First-principles data

| formula | space group | case | theory | electronic DOS in a window of about ±0.4 eV centered on the Fermi energy [states/eV per atom] |
|---|---|---|---|---|
| Al5Ga3N7As | #8 | neutral vacant gallium site (site 1 of 3), 32-atom cell | GGA-PBEsol | 0.060 |
| ZnPdMgBa | #160 | neutral vacant barium site, 32-atom cell | HSE | 0.449 |